Simulation summary

crystal; system; method; remark; result
cyclo-[C(CHCH₃)CCCHCH] on Si-terminated NiSi₂(111); -; rev-vdW-DF2; -; "Bader charge on the adsorbate (net) -2.32 e; work function change upon adsorption at one adsorbate per 1.15 nm² -0.40 eV; highest harmonic vibrational frequency of the adsorbate 3120 1/cm"
amorphous In-Ga-Zn-O (In:Ga:Zn = 1:2:1); "O atom (neighbours Ga at 1.89 Å (which has 4 O), Ga at 1.93 Å (5 O), Zn at 2.15 Å (4 O), Zn at 2.22 Å (4 O); 2.39 Å from the defect) at interstitial H (charge -1; as H on metal; nearest metals Ga at 1.6 Å, Zn at 2.1 Å, Ga at 2.7 Å, Ga at 3.1 Å and Ga at 3.2 Å)"; DFT-r2SCAN; "such values missed their lab check; a learned potential made the glass; usually not the lowest form at this charge; includes a lasting rearrangement of the glass"; "¹⁷O C_Q 2.66 MHz; electric field gradient asymmetry parameter 0.81"
gas-phase reaction BCpCl2 → BCpCl + Cl; -; PBE0-D3(BJ); not checked against measurements; "BDE at 298 K 467.2 kJ/mol; reaction entropy at a temperature of 298 K and a pressure of 1 bar 128 J/(mol K)"
amorphous In-Ga oxide (In:Ga = 3:1); "O atom (bonded to 3 In and 1 Ga; 2.85 Å from the defect) at an O vacancy holding two H (charge 0; as two H on metals; the missing O was bonded to 1 In and 2 Ga; nearest metals Ga at 1.9 Å, Ga at 2.0 Å, In at 2.3 Å, In at 3.2 Å and Ga at 3.2 Å)"; DFT-r2SCAN; "not checked against measurements; a learned potential made the glass; with the core hole its sign may differ"; "initial-state contribution to the O 1s binding energy shift from the average over O atoms in the defect-free film 0.46 eV; initial-state contribution to the O 1s binding energy shift, referenced to the same atom with no defect present 0.04 eV"
cobalt (0001) substrate carrying an adsorbed layer of atomic oxygen; 0.85 nm² of surface per periodic cell; harmonic free energies on rev-vdW-DF2; "not checked against measurements; rough, and ignores reactions"; "equilibrium θ under O₂ (10 Pa, 200 °C) 16.5 per nm²; equilibrium θ under O₂ (10 Pa, 300 °C) 15.3 per nm²; equilibrium θ under O₂ (10 Pa, 400 °C) 14.1 per nm²"
reaction Hf(N(CH3)2)2N* → Hf(N(CH3)2)N* + N(CH3)2* on Hf/N-terminated HfN(100); -; r2SCAN+rVV10//rev-vdW-DF2; "this method puts whole depositions too far uphill; the program warned about an electronic state"; reaction energy with each species adsorbed separately 1.05 eV
a shorted capacitor of polar (Pca21) Hf0.5Zr0.5O2 (001) between Si-ended CoSi2(001) electrodes; 10 cation planes thick, ordered alloy, fluorite-type CoSi2 strained to fit the film, abrupt single-domain model, polarization counted from cubic fluorite; RPBE on r2SCAN+rVV10 geometries; "not checked against measurements; the electrode is strained by up to 5.1%"; electric field in the film perpendicular to the interfaces (positive in the polarisation direction) -0.2 MV/cm
clean RuAl(110) surface; "C atom (in CHO2; bonded to 2 O, and to 2 Ru of the surface) of reacted HCOOH (split into CHO2 (on Al and Ru) and H (on Ru)), adsorption density 1.00 nm⁻²"; RPBE ΔSCF on r2SCAN+rVV10 geometries; "its lab check passed, but had no case like this; other products may be lower"; BE(C 1s) relative to the Fermi edge with single-line experimental calibration 286.51 eV
vapor-phase conversion of Co(CO)₃ into Co(C₂H₅)I(CO)₃ via CH₃CH₂I oxidative addition; -; transition-state theory with Eckart tunneling on ωB97M-V//ωB97X-D3(BJ); "this method missed its lab check on rates; may be far slower at low pressure; backside and radical paths weren't searched"; "log10 of the per-collision reaction probability at 100 °C in the high-pressure limit -14.5; log10 of the per-collision reaction probability at 200 °C in the high-pressure limit -12.5; log10 of the per-collision reaction probability at 300 °C in the high-pressure limit -11.3; log10 of the per-collision reaction probability at 400 °C in the high-pressure limit -10.3"
F₂ adsorbed on clean Si(100)-(2×2), primitive cell, buckled dimers; coverage 0.85 per nm², reacted: split into 2 × F (on Si), 1 F-F bond opened; r2SCAN+rVV10; -; "adsorbate Bader charge (all original atoms) -1.75 e; VL shift upon adsorption 0.30 eV"
clean GaN(0001)-2×2 with Ga adatoms; "band of the antisymmetric stretch of H bonded to two Ga (mixed with the symmetric stretch of H bonded to two Ga; one mode per cell) at the reacting site after the step H2O(g) → OH* + H* (at an adatom and the nearest rest atom (bare Ga and bare Ga)), cell covering 1.0 square nanometres"; r2SCAN+rVV10; the product may have lower forms; assigned motion's contribution to the vibrational band 51 %
TiF₄* + H* -> TiF₃* + HF* step on the Al-terminated Al₃Ti(110) slab; -; harmonic transition-state theory on optB88-vdW//rev-vdW-DF2; "the same calculation in rev-vdW-DF2 missed its lab check on barriers; the saddle is only one stage's, and another may be higher; DFT didn't follow the whole path"; "200 °C forward rate constant per site at unit coverages, log10(k/s⁻¹) -11.4; 300 °C forward rate constant per site at unit coverages, log10(k/s⁻¹) -6.7; 400 °C forward rate constant per site at unit coverages, log10(k/s⁻¹) -3.5; log10 kb (s⁻¹ per site, unit coverages) at 300 °C 11.2"
non-crystalline Ga-Zn oxide of metal composition Ga:Zn = 1:2; "O atom (bonded to 2 Ga and 1 Zn; 3.63 Å from the defect) at an O vacancy (charge +2; the missing O was bonded to 2 Ga and 2 Zn; nearest metals Ga at 2.1 Å, Zn at 2.4 Å, Zn at 2.8 Å, Ga at 3.0 Å and Zn at 3.4 Å)"; LAK on r2SCAN geometries; "such values missed their lab check; a learned potential made the glass; includes a lasting rearrangement of the glass"; ¹⁷O C_Q 3.92 MHz
freestanding (-111)-oriented monoclinic ZrO₂ (P21/c) thin film with a thickness of 5 cation layers; 1×2 in-plane supercell, unpassivated; one-shot HSE06 on r2SCAN+rVV10 orbitals and geometries; not checked against measurements; "specific surface energy (mean of both faces) 1.04 J/m2; total energy relative to the bulk m-phase (P21/c) 288.9 meV per cation"
cubic gallium(III) arsenide; point defect Pt_Ga; DFT-r2SCAN; this charge state isn't settled; "Bader charge of the Pt atom in charge state +1 -0.34 e; Bader charge of the Pt atom in charge state -1 -0.46 e"
vapor-phase conversion of IrCl₃ into IrH(NH₂)Cl₃ via NH₃ oxidative addition; -; ωB97X-D3(BJ); -; "Hirshfeld charge of Ir in the first reactant 0.28 e; d(N–H) of the reacting bond in the second reactant 1.01 angstrom; Mayer bond order of the reacting N-H bond in the second reactant 1.00; q_Hirshfeld(N) in reactant 2 -0.33 e"